Within AM05, rutile tungsten dioxide (No. 136) (remark: doubtful) is found to have a density of states within about 0.4 eV of the Fermi energy of 0.241 states/eV per atom.
Experimentally, ZrSiO4 (phase not stated) has a formation enthalpy of -2036 kJ/mol, or -3.517 eV/atom (298 K). Within PBE, zirconium orthosilicate (No. 113) is found to have a formation energy from the elements of -2.9 eV/atom.
Within r2SCAN, a nanosheet of TaSn3Se8 is found to have a theoretical electronic band gap of 0.0 eV.
GeSi4C5 (I-4) was studied in revPBE+SOC (remark: doubtful: it includes the strain energy of another functional's geometry), where its formation energy from the elements equals -0.1 eV/atom.
Within PET-MAD-S 1.6 (machine-learned potential), ordered Na0.8Li0.2Br (No. 139) (ε_[001] = +0.5%, uniaxial) is found to have a cell volume per atom of 25 Å3/atom.
scandium aluminate (No. 8) (ε_[001] = -2.4%, uniaxial) was studied in PBE, where its CBM effective mass equals 0.82 m_e.
Within PET-OMAD-S+D3(BJ) (machine-learned potential), ordered Cd0.5Zn0.5Se (No. 160) ((0001) biaxial strain, ε = +3%) is found to have a cell volume per atom of 25 Å3/atom.
manganese(II) sulfide (No. 194) (using the MnSe cell parameters) was studied in PBEsol, where its net magnetization equals 2.1 Bohr magnetons per atom.
Measurements on unstrained WO3 (P21/c) find an electron mass of 0.9 m_e (298 K, approximate value). Within r2SCAN, WO3 (Pm-3m) (+1% biaxial strain in the (001) plane) (remark: doubtful) is found to have a CBM effective mass of 0.27 m_e.
Within PET-OMat-S (machine-learned potential), CrMoC2 (No. 123) is found to have a stiffness matrix element C44 of 95.49 GPa.
A nanosheet of ordered Hf0.5Zr0.5S2 was studied in r2SCAN, where its ionization energy equals 6.8 eV.
rhombohedral cesium germanium tribromide (No. 160) was studied in PBEsol, where its theoretical electronic band gap equals 1.4 eV.
In the lab, unstrained ZrAl (Cmcm) shows a density of 5.022 g/cm³ (X-ray density). Within r2SCAN, ZrAl (P4/mmm) (-0.8% uniaxial strain along [001]) is found to have a length of lattice vector a of 3.045 Å, a unit-cell parameter c of 4.131 Å, a density of 5.123 g/cm3, a mean nearest-neighbour distance of 2.984 Å, a minimum first-shell distance around Zr of 2.984 Å and a longest Zr bond length in the first coordination shell of 3.045 Å.
Within PBE, monoclinic zirconium dioxide (No. 14) ((100) biaxial strain, ε = +0.8%) (remark: doubtful) is found to have an orientationally averaged effective hole mass (harmonic average) of 2.829 m_e.
Within PBEsol, Ga2AlN3 (No. 156) (pressurized to 9 GPa) is found to have a length of lattice vector a of 3.114 Å, a unit-cell parameter c of 15.14 Å, a density of 5.441 g/cm3, a mean nearest-neighbour distance of 1.893 Å, a minimum first-shell distance around Ga of 1.907 Å and a longest Ga bond length in the first coordination shell of 1.932 Å.
Within PBE, ordered Sc0.5Ga0.5N (No. 115) is found to have a lowest optical-branch frequency at the BZ center (negative for an imaginary mode) of 194.3 cm^-1.
HfZrTi2O8 (No. 21) (ε_[001] = +1.6%, uniaxial) was studied in PBEsol, where its cell volume per atom equals 13 Å3/atom.
Measurements on MgO (Fm-3m) find a band gap of 7.7 eV (approximate). Within GW (G0W0 from LDA), B3 magnesia is found to have a theoretical electronic band gap of 6.1 eV.
Within LDA, W5Mo3 (R32) (remark: doubtful) is found to have a density of states within about 0.2 eV of the Fermi energy of 0.482 states/eV per atom.
Within MACE-MPA-0 (machine-learned potential), K2AgGaH6 (No. 225) (remark: without LO-TO splitting) is found to have a highest Γ-point phonon frequency of 1156 cm^-1.
Within SevenNet-l3i5 (machine-learned potential), MnFe2PdNi2 (No. 8) (remark: without LO-TO splitting) is found to have a highest Γ-point phonon frequency of 260 cm^-1.
InScPI (P4mm) was studied in r2SCAN, where its density of states within about 0.2 eV of the Fermi energy equals 0.064 states/eV per atom.
Measurements on Ga2O3 (C2/m) find an electronic permittivity of 3.7 (from n squared) and a refractive index of 1.93. Ga2O3 (P3121) was studied in PBEsol, where its lowest optical-branch frequency at the BZ center (negative for an imaginary mode) equals 76.86 cm^-1, its mean clamped-ion dielectric constant equals 3.582 and its polarization-averaged long-wavelength refractive index equals 1.893.
Measurements on unstrained WS2 (P63/mmc) find a smallest direct gap of 1.98 eV (300 K, A exciton transition energy, exciton binding not added). Within rVV10, 2H-WS2 (P63/mmc) (-1.5% biaxial strain in the (0001) plane) is found to have a theoretical direct gap E_g,dir of 1.899 eV.